Simulation summary

[HSE06] monoclinic zirconium dioxide (P2₁/c), H–Al defect pair (Hᵢ–Al_Zr), charge -1, spin 1/2, about C1 symmetry, nucleus: Zr with 7 O at 2.05 to 2.30 Å, 5.79 Å from the atom with the most spin (remark: not checked against measurements; this charge is never the stable one): ⁹¹Zr quadrupole coupling constant C_Q = -24.8 MHz, nuclear quadrupole coupling asymmetry η = 0.10
[LAK on r2SCAN geometries] amorphous GaZnO_x (Ga/Zn = 5/1), Ga atom (neighbours O at 1.87, 1.88, 1.89 and 2.09 Å; H at 1.63 Å; nearest metal Ga at 2.65 Å; 1.63 Å from the defect) at an O vacancy holding one H (charge -1; as H on metal; the missing O was bonded to 2 Ga and 2 Zn; nearest metals Zn at 1.6 Å, Ga at 1.8 Å, Ga at 2.1 Å, Zn at 2.2 Å and Ga at 3.2 Å) (remark: such values missed their lab check; a learned potential made the glass; metals trap two of the electrons): quadrupole interaction constant C_Q of the ⁷¹Ga nucleus = -12.0 MHz, asymmetry parameter of the nuclear quadrupole interaction = 0.55